Within HSE06 ΔSCF on r2SCAN geometries, a vacant oxygen site next to aluminum on the gallium site (Va<sub>O</sub>–Al<sub>Ga</sub>) in InGaZnO<sub>4</sub> (P2/m) (Ga and Zn ordered in rows, charge 0, on the O site with 2 Ga at 1.88 to 2.15 Å and 2 Zn at 1.97 Å, atom: Ga with 4 O at 1.95 to 2.23 Å, 1.6 Å from the defect) (remark: such values missed their lab check, which had only other elements) is found to have a core-level Ga 2p binding-energy shift (relative to the perfect crystal) of -0.39 eV.